Computed values

crystal; case; functional; remark; log10 of the site-normalized net reaction rate in s⁻¹ at 150 °C, with competing channels neglected; log10 of the site-normalized net reaction rate in s⁻¹ at 250 °C, with competing channels neglected; log10 of the site-normalized net reaction rate in s⁻¹ at 350 °C, with competing channels neglected
amorphous HfO2 with 6.7 OH per nm²; "reaction O-H* + GaMe3 → O-GaMe2* + CH4 (GaMe3 = trimethylgallium) at a full inhibitor layer of (dimethylamino)trimethylsilane (bound by SiMe3(NMe2) + H* → SiC3H9* + C2H7N; 2.5 per nm²), 1.19 nm² cell, gas at 10 Pa"; transition-state theory on ωB97M-V//r2SCAN+rVV10; "not checked against measurements; one patch of a glass that a learned potential made; with estimated vibrations"; -1.9; -2.2; -2.4